Calculated properties

Q: What does r²SCAN+U give for orthorhombic KFeF<sub>3</sub> (Cmmm)?
A: The Neel temperature is 116 K, the mean field temperature is 162 K, the Curie Weiss temperature is -174 K, the magnon bandwidth is 21 meV and the fastest magnon speed is 7.7 km/s.
Measurements on KFeF3 (perovskite, Pm-3m) find a Néel temperature of 115 K.

Q: What does r²SCAN+U+rVV10 give for tetragonal K<sub>3</sub>MnBr<sub>5</sub> (I4/mcm)?
A: The Neel temperature is 2.7 K, the mean field temperature is 3.7 K, the Curie Weiss temperature is -3.7 K, the magnon bandwidth is 0.38 meV, the fastest magnon speed is 0.25 km/s and the slowest magnon speed is 0.21 km/s.

Q: What does r²SCAN+U give for SrCo(CO3)2 (P-1)?
A: The Neel temperature is 6.1 K, the mean field temperature is 13 K, the Curie Weiss temperature is -13 K, the magnon bandwidth is 2.2 meV, the fastest magnon speed is 1.5 km/s and the slowest magnon speed is 0.13 km/s.

Task: estimate the r²SCAN+U+rVV10 result for monoclinic LiMn<sub>3</sub>Al<sub>2</sub>O<sub>6</sub>(OH)<sub>6</sub> (C2/m).
Answer: Neel temperature 40 K, mean field temperature 126 K, Curie Weiss temperature 40 K, magnon bandwidth 28 meV and fastest magnon speed 1.8 km/s